Computed values

Calculations on a neutral Ag_Co center in rhombohedral Co2AgAl4 (R-3m, No. 166) (28-atom supercell, elemental reference states) with PBEsol yield a formation energy of 0.91 eV.
Calculations on an I_S center (site 6 of 6) in triclinic Mo3ReS6Te2 (P1, No. 1) (1 out of 12) with rVV10 yield a density of states within about 0.4 eV of the Fermi level of 0.283 states/eV per atom.
With HSE06, we obtain for Mo substituting for Nb (3-fold site) in Nb4AlC3 (P63/mmc) (4.17% Mo) a density of states within about 0.4 eV of the Fermi level of 0.253 states/eV per atom.
With PBEsol, we obtain for a neutral Va_As center (site 1 of 2) in monoclinic Sc5TiAs6 (C2/m, No. 12) (36-atom supercell, elemental reference states) a formation energy of 3.12 eV.
With r2SCAN, we obtain for a neutral Va_Sn center (site 1 of 5) in triclinic Si7Ge2Sn5 (P1, No. 1) (42-atom supercell, elemental reference states) (remark: doubtful) a formation energy of 1.79 eV.
Calculations on an Y_Hf center in monoclinic Hf2V2C3 (C2/m, No. 12) (1 out of 10) with HSE06 yield a substitution energy of 1.43 eV.
Calculations on Co6HfZr2Si6 (I4/mmm) with SCAN+rVV10 yield a density of states within about 0.4 eV of the Fermi level of 0.464 states/eV per atom.
With rev-vdW-DF2, we obtain for a Pt_Pd center in tetragonal CaPdRuGe2 (I-4m2, No. 119) (1 out of 5) (remark: doubtful: it includes the strain energy of another functional's geometry) a substitution energy of -0.23 eV.
Calculations on tetragonal Fe8Ni (I4/mmm, No. 139) with r2SCAN yield a volume of 11.6 Å³ per atom.
With PBEsol, we obtain for monoclinic NiCu2AgAl (Pm, No. 6) a volume of 13.0 Å³ per atom.
Calculations on a (110)-oriented tetragonal Mg3La4Ge surface (P4/mmm, No. 123) (13.9 Å thin film) with r2SCAN yield a surface energy of 0.81 J/m².
Calculations on the (10-11) surface of Ti2Ni2Zn3 (R-3m) (10.7 Å film) with r2SCAN yield a mean distance to the nearest neighbour of 2.377 Å, a distance between the film's outermost nuclei of 9.593 Å and a shortest distance between two atoms of 2.238 Å.
Calculations on a neutral vanadium-on-titanium antisite in tetragonal VTiTaO6 (P42nm, No. 102) (36-atom host supercell) with r2SCAN+D3(BJ) yield a net spin moment of the cell of 9 μB and a largest spin moment on one atom of 1.545 μB.
With HISS, we obtain for a neutral Va_Fe center (site 3 of 4) in monoclinic Fe4Co5Ni7 (P2/m, No. 10) (32-atom host supercell) a density of states within about 0.4 eV of the Fermi level of 0.188 states/eV per atom, a spin polarisation near the Fermi level of 8.17 %, a net spin moment of the cell of 54.28 μB and a largest spin moment on one atom of 3.453 μB.
Calculations on a sheet of Li2H6PtO6 (P-3) (1 layer) with r2SCAN+D3(BJ) yield a cleavage energy of 0.88 J/m².
Calculations on In substituting for Sn (next to 3 Se and 3 Te) in Pb4Sn2SeTe5 (P3m1) (1 in 6) with HSE06 yield a calculated widest gap near the Fermi level of 0.308 eV and a largest spin moment on one atom of 0.195 μB.
With AM05, we obtain for a Cd_Cu center in cubic Ti2CoCu (Fm-3m, No. 225) (1 out of 8) (remark: doubtful: it includes the strain energy of another functional's geometry) a substitution energy of 1.06 eV.
With HISS, we obtain for a sheet of AgSeO3 a work function of 6.36 eV.
With PBEsol, we obtain for a (100)-oriented tetragonal LaPtPdGa2 surface (P4/nmm, No. 129) (6.5 Å thin film) a density of states within about 0.2 eV of the Fermi level of 0.627 states/eV per atom.
Calculations on a neutral W vacancy (site 1 of 2) in TiW3N4 (Imm2) (32-atom cell, from the pure elements) with r2SCAN+SOC (remark: doubtful: it includes the strain energy of another functional's geometry) yield a formation energy of -0.98 eV.
With r2SCAN+D3(BJ), we obtain for a sheet of HfSnS2Te2 (P2/m) (2 layers) (remark: doubtful) a work function of 5.45 eV.
Calculations on tetragonal K2FeGeTe4 (I-42m, No. 121) with r2SCAN+rVV10 yield a largest spin moment on one atom of 3.513 μB.
With MACE-MPA-0 (machine-learned potential), we obtain for hexagonal Ti6SiC2 (P-6, No. 174) a transverse speed of sound in a polycrystal of 3.259 km/s and an elastic Debye temperature of 467.9 K.
Calculations on Cd3SSeTe (P63mc) with PBEsol yield a volume of 28.9 Å³ per atom.